DFT results

- BaCaMgSb2 (Cmc21), electrons: HSE06 + SOC highest power factor over relaxation time (with a coefficient of at least 100 microvolt per K, 600 K) 9.6 ×10¹⁰ W/(m K² s), highest power factor over relaxation time (with a coefficient of at least 100 microvolt per K, 900 K) 19 ×10¹⁰ W/(m K² s)
- Cu2GeHgSSe3 (Cm), electrons: HSE06 + SOC highest power factor over relaxation time (with a coefficient of at least 100 microvolt per K, 300 K) 1.2 ×10¹⁰ W/(m K² s), highest power factor over relaxation time (with a coefficient of at least 100 microvolt per K, 600 K) 3.1 ×10¹⁰ W/(m K² s)
- FNaO4SZn (C2/c), electrons: HSE06 + SOC highest power factor over relaxation time (300 K) 3.0 ×10¹⁰ W/(m K² s), highest power factor over relaxation time (600 K) 8.2 ×10¹⁰ W/(m K² s), highest power factor over relaxation time (900 K) 15 ×10¹⁰ W/(m K² s)
- Hg4SSe2Te (I-42m), electrons: HSE06 + SOC highest power factor over relaxation time (300 K) 0.67 ×10¹⁰ W/(m K² s), highest power factor over relaxation time (600 K) 2.0 ×10¹⁰ W/(m K² s), highest power factor over relaxation time (900 K) 3.9 ×10¹⁰ W/(m K² s)
- AlBiNi2Zr2 (I-42d), electrons: r2SCAN + SOC (remark: The undoped crystal's own electrons and holes change the coefficient by 10 μV/K or more up to 10¹⁸ per cm³ at 600 K and up to 10¹⁹ at 900 K, and the second set's often at heavier doping and lower temperature too. Those values hang on the gap, and on giving electrons and holes the same relaxation time. HSE06 gives these bands a gap of 0.68 eV) highest power factor over relaxation time (300 K) 14 ×10¹⁰ W/(m K² s), highest power factor over relaxation time (600 K) 34 ×10¹⁰ W/(m K² s), highest power factor over relaxation time (900 K) 59 ×10¹⁰ W/(m K² s)
- F6InSc (R-3), electrons: HSE06 + SOC highest power factor over relaxation time (with a coefficient of at least 100 microvolt per K, 600 K) 9.3 ×10¹⁰ W/(m K² s), highest power factor over relaxation time (with a coefficient of at least 100 microvolt per K, 900 K) 25 ×10¹⁰ W/(m K² s)
- ZrTi2Ni2Pd2As4 (Pm), electrons: HSE06 + SOC highest power factor over relaxation time (300 K) 3.5 ×10¹⁰ W/(m K² s), highest power factor over relaxation time (600 K) 8.0 ×10¹⁰ W/(m K² s), highest power factor over relaxation time (900 K) 6.7 ×10¹⁰ W/(m K² s)
- MoO2F2 (molybdenum difluoride dioxide) (Cmcm), electrons: r2SCAN + SOC highest power factor over relaxation time (300 K) 14 ×10¹⁰ W/(m K² s), highest power factor over relaxation time (600 K) 33 ×10¹⁰ W/(m K² s), highest power factor over relaxation time (900 K) 57 ×10¹⁰ W/(m K² s)
- As4IKO6 (P6/mmm), electrons: r2SCAN + SOC highest power factor over relaxation time (with a coefficient of at least 100 microvolt per K, 300 K) 9.8 ×10¹⁰ W/(m K² s)
- CaSn(AsO4)2 (C2/m), holes: HSE06 + SOC highest power factor over relaxation time (300 K) 13 ×10¹⁰ W/(m K² s), highest power factor over relaxation time (600 K) 22 ×10¹⁰ W/(m K² s), highest power factor over relaxation time (900 K) 26 ×10¹⁰ W/(m K² s)
- CuK2P (Cmcm), electrons: HSE06 + SOC highest power factor over relaxation time (300 K) 4.6 ×10¹⁰ W/(m K² s), highest power factor over relaxation time (600 K) 16 ×10¹⁰ W/(m K² s), highest power factor over relaxation time (900 K) 32 ×10¹⁰ W/(m K² s)
- AlCsO4Si (Pna21), electrons: r2SCAN + SOC highest power factor over relaxation time (300 K) 2.7 ×10¹⁰ W/(m K² s), highest power factor over relaxation time (600 K) 7.5 ×10¹⁰ W/(m K² s), highest power factor over relaxation time (900 K) 14 ×10¹⁰ W/(m K² s)
- orthorhombic perovskite neodymium scandate, electrons: HSE06 highest power factor over relaxation time (300 K) 24 ×10¹⁰ W/(m K² s), highest power factor over relaxation time (600 K) 47 ×10¹⁰ W/(m K² s), highest power factor over relaxation time (900 K) 55 ×10¹⁰ W/(m K² s)
- AgTaF6 (silver hexafluorotantalate) (P-31c), electrons: HSE06 + SOC (remark: The electrons are so heavy that they may hop rather than move in bands, which the calculation assumes) highest power factor over relaxation time (300 K) 7.3 ×10¹⁰ W/(m K² s), highest power factor over relaxation time (600 K) 7.2 ×10¹⁰ W/(m K² s), highest power factor over relaxation time (900 K) 5.9 ×10¹⁰ W/(m K² s)
- ZrGeO4 (zirconium germanate) (I41/amd), holes: r2SCAN + SOC highest power factor over relaxation time (300 K) 23 ×10¹⁰ W/(m K² s), highest power factor over relaxation time (600 K) 47 ×10¹⁰ W/(m K² s), highest power factor over relaxation time (900 K) 58 ×10¹⁰ W/(m K² s)
- Ba2O8P2Pd (C2/m), electrons: r2SCAN + SOC highest power factor over relaxation time (300 K) 18 ×10¹⁰ W/(m K² s), highest power factor over relaxation time (600 K) 24 ×10¹⁰ W/(m K² s), highest power factor over relaxation time (900 K) 28 ×10¹⁰ W/(m K² s)